{"formula": "amorphous InGaZnO4 (cooled at 270 K/ps)", "case": "Ga atom (bonded to 4 O at 1.85 to 1.89 Å), defect-free, quenched sample 6", "xc": "r2SCAN with semicore states", "remark": "such values missed their lab check; a learned potential made the glass", "⁷¹Ga NMR quadrupolar coupling parameter C_Q [MHz]": 23.2}